DFT results

## Cs3CmF6 in P21/c, #14
r2SCAN meta-GGA results
theoretical minimum direct energy gap: 4.15 eV

## Ca2TiVO6 in C2/m, #12
r2SCAN+U results
theoretical minimum direct energy gap: 0.78 eV

## CsLaSnBr6 in P312, #149
HSE06 hybrid DFT results
theoretical minimum direct energy gap: 4.10 eV
theoretical electronic band gap Eg with SOC included: 3.90 eV
theoretical smallest direct gap including spin–orbit coupling (SOC): 3.90 eV

## Cs2CuPuBr6 in C2/m
r2SCAN+U results
theoretical minimum direct energy gap: 1.57 eV
theoretical electronic band gap Eg with SOC included: 1.59 eV